formula	symmetry	system	functional	remark	result	lab value
LaPd2Sb2	P4/nmm	Pb substituting for Sb (5-fold site), 25% Pb	WC	-	electronic DOS in a window of about ±0.4 eV centered on the Fermi energy 0.445 states/eV per atom	-
AuCd	R-3m	neutral Cd vacancy, 32-atom cell	DFT (PBEsol)	-	electronic DOS in a window of about ±0.4 eV centered on the Fermi energy 0.295 states/eV per atom	-
Nb2W2Mo	Cm	-	vdW-DF-C09	-	electronic DOS in a window of about ±0.4 eV centered on the Fermi energy 0.554 states/eV per atom	-
TaPtS₃Te	-	freestanding sheet	DFT-LDA	doubtful	electronic DOS in a window of about ±0.4 eV centered on the Fermi energy 0.430 states/eV per atom	-
fcc Ca	-	-	r2SCAN+D3(BJ)	-	electronic DOS in a window of about ±0.4 eV centered on the Fermi energy 1.029 states/eV per atom; G_Hill 9.90 GPa; Young's modulus (Voigt–Reuss–Hill average) 25.27 GPa; single-crystal elastic constant C11 23.85 GPa; single-crystal elastic constant C12 16.33 GPa; single-crystal elastic constant C44 18.48 GPa	shear modulus 7.38 GPa (348 K), Young's modulus 19.61 GPa (298 K), C11 28 GPa, C12 16 GPa (single crystal), C44 14 GPa (single crystal)
CoNiGe₂Si₂	R3m, #160	-	DFT (r2SCAN)	-	electronic DOS in a window of about ±0.4 eV centered on the Fermi energy 0.221 states/eV per atom	-
MoPt	P6̄m2, #187	with -1% equibiaxial strain applied parallel to (0001)	DFT (PBE)	-	electronic DOS in a window of about ±0.4 eV centered on the Fermi energy 0.770 states/eV per atom	-
SnGe₆Si₃	R3m, #160	neutral Sn on the Ge site (SnGe) (site 6 of 6), 30 atoms per supercell	DFT (r2SCAN)	-	electronic DOS in a window of about ±0.4 eV centered on the Fermi energy 0.046 states/eV per atom	-
In2PSb	R-3m	Sn substituting for Sb, 25% Sn	RPBE	-	electronic DOS in a window of about ±0.4 eV centered on the Fermi energy 0.425 states/eV per atom	-
hexagonal NiSb	-	-	DFT (PBEsol)	-	electronic DOS in a window of about ±0.4 eV centered on the Fermi energy 0.623 states/eV per atom	-
ZnSiSb₂	R3m, #160	Ge at the Si position (GeSi), 1/13 substitution	DFT (PBEsol)	-	electronic DOS in a window of about ±0.4 eV centered on the Fermi energy 0.228 states/eV per atom	-
pyrite-type RhTe₂	-	P at the Te position (PTe), 1/16 substitution	DFT (r2SCAN)	-	electronic DOS in a window of about ±0.4 eV centered on the Fermi energy 0.576 states/eV per atom	-
Ta₃SeS₃	Cm, #8	-	DFT (r2SCAN)	-	electronic DOS in a window of about ±0.4 eV centered on the Fermi energy 0.414 states/eV per atom	-
RhCoPtAl₃	P4mm, #99	neutral Pt on the Co site (PtCo), 24 atoms per supercell	DFT (PBE)	-	electronic DOS in a window of about ±0.4 eV centered on the Fermi energy 0.428 states/eV per atom; electron spin polarization in an energy window around EF 3.15 %; total spin moment ms of the cell 3.044 μB; maximum local spin moment 0.892 μB	-
PbGe7	P3m1	-	GFN1-xTB (tight binding)	-	electronic DOS in a window of about ±0.4 eV centered on the Fermi energy 0.137 states/eV per atom	-
InAl₃C₃	P6̄m2, #187	P at the C position (PC) (4-fold site), 1/12 substitution	DFT-LDA	-	electronic DOS in a window of about ±0.4 eV centered on the Fermi energy 0.236 states/eV per atom	-
InLiO	P4/mmm, #123	neutral vacancy on the In sublattice (VIn), 24 atoms per supercell	DFT-LDA	-	electronic DOS in a window of about ±0.4 eV centered on the Fermi energy 0.203 states/eV per atom	-
WC-type MoN	-	-	DFT (PBE)	-	electronic DOS in a window of about ±0.4 eV centered on the Fermi energy 0.565 states/eV per atom	-
ThCr₂B₆	Immm, #71	F at the B position (FB) (site 2 of 2), 16.7% F-doped	rVV10	-	electronic DOS in a window of about ±0.4 eV centered on the Fermi energy 0.485 states/eV per atom; electron spin polarization in an energy window around EF 5.96 %; total spin moment ms of the cell 1.484 μB; maximum local spin moment 0.731 μB	-
Pd3PtGe4	Pm	-	DFT (PBE)	-	electronic DOS in a window of about ±0.4 eV centered on the Fermi energy 0.270 states/eV per atom	-
TaSi3C4	P3m1	In substituting for Si (site 2 of 3), 1 in 12	DFT (PBE)	doubtful	electronic DOS in a window of about ±0.4 eV centered on the Fermi energy 0.243 states/eV per atom	-
GeSi₇	R3, #146	neutral vacancy on the Si sublattice (VSi) (site 1 of 3), 32 atoms per supercell	GFN1-xTB (tight binding)	-	electronic DOS in a window of about ±0.4 eV centered on the Fermi energy 0.288 states/eV per atom	-
Nb6BiSb	Pm-3	In substituting for Sb, 1 in 4	DFT (r2SCAN)	-	electronic DOS in a window of about ±0.4 eV centered on the Fermi energy 0.826 states/eV per atom	-
Ti3WC2	Ima2	neutral Ti-on-W antisite, 24-atom cell	DFT (PBE)	-	electronic DOS in a window of about ±0.4 eV centered on the Fermi energy 0.660 states/eV per atom	-
Sn₂PbSi	Pmm2, #25	In at the Sn position (InSn) (next to 2 Pb and 2 Sn), 25% In-doped	PW91	-	electronic DOS in a window of about ±0.4 eV centered on the Fermi energy 0.262 states/eV per atom	-
Ti₂SnCN₂	P3m1, #156	-	DFT (PBEsol)	-	electronic DOS in a window of about ±0.4 eV centered on the Fermi energy 0.254 states/eV per atom	-
PbSiGe2	R3m	Ga substituting for Si, 1 in 7	DFT (r2SCAN)	-	electronic DOS in a window of about ±0.4 eV centered on the Fermi energy 0.133 states/eV per atom	-
Mg₂SnCdSe₄	P4/mmm, #123	Ga at the Cd position (GaCd), 1/4 substitution	DFT-LDA	-	electronic DOS in a window of about ±0.4 eV centered on the Fermi energy 0.116 states/eV per atom	-
Hf2ZrCN2	I4/mmm	neutral C vacancy, 30-atom cell	DFT (PBEsol)	-	electronic DOS in a window of about ±0.4 eV centered on the Fermi energy 0.296 states/eV per atom	-
HfRu₂IrO₈	P2/m, #10	N at the O position (NO) (next to 2 Ir and 1 Ru), 6.25% N-doped	rev-vdW-DF2	-	electronic DOS in a window of about ±0.4 eV centered on the Fermi energy 0.566 states/eV per atom	-
SnCdSeTe	R3m, #160	-	RPBE	-	electronic DOS in a window of about ±0.4 eV centered on the Fermi energy 0.149 states/eV per atom	-
VTaC₂	R3̄m, #166	Mo at the vanadium position (Mo_{V}), 25% Mo-doped	DFT (PBE)	-	electronic DOS in a window of about ±0.4 eV centered on the Fermi energy 0.426 states/eV per atom	-